Formula, Symmetry, Method, Volume [Å³/atom]
BiICl₄, C2/c, r2SCAN+rVV10, 32.9
Ag₂HgZnF₆, P2₁/c, DFT (r2SCAN), 13.9
Cs₃Ac₂PaTe₆, C2/m, r2SCAN+rVV10, 43.9
Cu₅Ge₂Se₇, C2, DFT (r2SCAN), 21.3